Computed values

r2SCAN predicts that AlAu₂Ga in R3m, No. 160 has an electronic DOS at the Fermi energy of 0.32 per eV per atom.
r2SCAN predicts that Ga₁₀Nd₃Ni in Pmmm, No. 47 has an electronic DOS at the Fermi energy of 0.24 per eV per atom.
r2SCAN gives AgAu₂La in Fm3̄m, No. 225 an electronic DOS at the Fermi energy of 0.36 per eV per atom.
r2SCAN gives AlFeNb in Imma, No. 74 an electronic DOS at the Fermi energy of 0.61 per eV per atom.
r2SCAN gives Al₂AuBaMg in Imm2, No. 44 an electronic DOS at the Fermi energy of 0.52 per eV per atom.
r2SCAN predicts that In₅RhTb in P4/mmm, No. 123 has an electronic DOS at the Fermi energy of 0.29 per eV per atom.
r2SCAN predicts that Al₄HfNb in F4̄3m, No. 216 has an electronic DOS at the Fermi energy of 0.33 per eV per atom.
r2SCAN gives BaGe₄Rh₆ in P6̄m2, No. 187 an electronic DOS at the Fermi energy of 0.37 per eV per atom.
r2SCAN gives AgAl₂SiSr in Imm2, No. 44 an electronic DOS at the Fermi energy of 0.22 per eV per atom.
r2SCAN predicts that Rh₃Sn₅Tb₂ in Cmc2₁, No. 36 has an electronic DOS at the Fermi energy of 0.40 per eV per atom.
r2SCAN gives CsCl-type plutonium monoarsenide an electronic DOS at the Fermi energy of 0.76 per eV per atom.
r2SCAN+rVV10 predicts that Nb₂S₆W in C2/m, No. 12 has an electronic DOS at the Fermi energy of 0.34 per eV per atom.
r2SCAN predicts that Ag₂Ca₂Ge₂Sr in R3̄m, No. 166 has an electronic DOS at the Fermi energy of 0.12 per eV per atom.
r2SCAN gives Fe6ZnGe6 in P6/mmm an electronic DOS at the Fermi energy of 0.35 per eV per atom.
r2SCAN gives C₃In₃Nb₂Zr₄ in C2/c, No. 15 an electronic DOS at the Fermi energy of 0.41 per eV per atom.
r2SCAN predicts that O₂RhSr in Cmcm, No. 63 has an electronic DOS at the Fermi energy of 0.25 per eV per atom.
r2SCAN predicts that Y4ZrSi3 in P-31m has an electronic DOS at the Fermi energy of 0.52 per eV per atom.
r2SCAN predicts that Ni₂SiZn in Fm3̄m, No. 225 has an electronic DOS at the Fermi energy of 0.40 per eV per atom.
r2SCAN predicts that CGaTaV in P3̄m1, No. 164 has an electronic DOS at the Fermi energy of 0.48 per eV per atom.
r2SCAN gives ZrRhPdAu in Pmmm an electronic DOS at the Fermi energy of 0.14 per eV per atom.
r2SCAN predicts that LaPtTl in P-62m has an electronic DOS at the Fermi energy of 0.68 per eV per atom.
r2SCAN gives Au₃GeMg₄ in P4/mmm, No. 123 an electronic DOS at the Fermi energy of 0.28 per eV per atom.
r2SCAN predicts that RhTa₂Zr₂ in I4/mmm, No. 139 has an electronic DOS at the Fermi energy of 0.97 per eV per atom.
r2SCAN gives Cu₁₁Y₃ in Immm, No. 71 an electronic DOS at the Fermi energy of 0.49 per eV per atom.
r2SCAN gives Ca₃CuPt₃ in Cmcm, No. 63 an electronic DOS at the Fermi energy of 0.38 per eV per atom.
r2SCAN gives Cu₃Ga₈Pd in Pm3̄m, No. 221 an electronic DOS at the Fermi energy of 0.29 per eV per atom.
r2SCAN predicts that La₂NNiSi in P2₁/m, No. 11 has an electronic DOS at the Fermi energy of 0.52 per eV per atom.
r2SCAN gives AgPdSr in Cmcm, No. 63 an electronic DOS at the Fermi energy of 0.32 per eV per atom.
r2SCAN predicts that Si₅Yb₃ in P6̄2m, No. 189 has an electronic DOS at the Fermi energy of 0.86 per eV per atom.
r2SCAN gives CaCuNi in Cm, No. 8 an electronic DOS at the Fermi energy of 0.57 per eV per atom.
r2SCAN predicts that La2Pd3P in Fmmm has an electronic DOS at the Fermi energy of 0.33 per eV per atom.
r2SCAN predicts that Au₄Ba₂Sr₃ in P2₁/c, No. 14 has an electronic DOS at the Fermi energy of 0.58 per eV per atom.